Pd5ZnAl4 in P4/mmm
functional: r²SCAN
cell volume per atom: 14 Å3/atom

TbPS in Pnma, No. 62
functional: HSE06
remark: 4f levels left out
computed E_g (direct): 0.97 eV

Sr2Ag5Ga4 in Fmmm
functional: r²SCAN
reflectance at 450 nm: 58 %
reflectance at 550 nm: 59 %
reflectance at 633 nm: 67 %
reflectance at 650 nm: 67 %

Cs2Ni3Se4 in Fmmm
functional: GW (G₀W₀@r2SCAN)
computed band-gap energy: 1.4 eV

TiRuSb in Pnma, No. 62
functional: r²SCAN
optical dielectric constant (real part, 633 nm): 10
Im(ε) at 633 nm: 25

RbAg₂HfF₈ in C2/m, No. 12
functional: HSE06
computed E_g (direct): 0.95 eV
computed band-gap energy (incl. SOC): 0.94 eV

NaUI₄Cl₂ in C2, No. 5
functional: HSE06
maximum absolute site-projected moment within U spheres: 1.22 μB

LiBaAgGeS₄ in I4̄, No. 82
functional: r²SCAN
modulus of the germanium nuclear quadrupole coupling e²Qq/h: 2.04 MHz
Ge NQR frequency ν_NQR (highest line): 0.341 MHz
EFG V_zz (S): 13.3 ×10²¹ V/m²
EFG asymmetry (S): 0.36
modulus of the sulfur nuclear quadrupole coupling e²Qq/h: 22.2 MHz
S NQR frequency ν_NQR (highest line): 11.4 MHz

Fe₂GaAl in I4/mmm, No. 139
functional: r²SCAN
d ln M/d ln V: 1.06
hydrostatic bulk modulus: 123 GPa

RbLiHgBr4 in P21/m
functional: r2SCAN+rVV10
Rb 4p electron count per atom (filled states): 6.0
occupied Rb 4p band center relative to the valence band maximum: -9.40 eV
Hg 5d electron count per atom (filled states): 10
occupied Hg 5d band center relative to the valence band maximum: -5.63 eV
Br 4p electron count per atom (filled states): 5.6
occupied Br 4p band center relative to the valence band maximum: -1.32 eV

Ca₅Zn₂Sn in I4/mcm, No. 140
functional: r²SCAN
average net Bader charge per Ca atom: 1.28 e
average net Bader charge per Zn atom: -1.77 e
average net Bader charge per Sn atom: -2.85 e

YScNiIr in F4̄3m, No. 216
functional: r²SCAN
enthalpy of formation: -0.7 eV/atom

RbCaVF₆ in Imma, No. 74
functional: r2SCAN+U
μ_V: 1.52 μB

IrHBr4 in C2/c
functional: r2SCAN+rVV10 shifted to the HSE06 gap
optical absorption edge at 1 μm⁻¹ (direct transitions only): 3.19 eV
computed absorption onset energy minus bandgap: 0.17 eV
optical absorption edge at 10 μm⁻¹ (direct transitions only): 3.37 eV
direct optical absorption coefficient α at λ = 589 nm: 0.00 per μm
η_max of an ideal 0.5 μm thick solar cell (direct transitions only): 2.8 %

Ca₈Ga₂Sn in C2/m, No. 12
functional: r²SCAN
net spin magnetic moment including spin–orbit interaction: 1.60 μB per formula unit

TlTaPS₅ in C2/m, No. 12
functional: r2SCAN+rVV10
cell volume per atom: 24 Å3/atom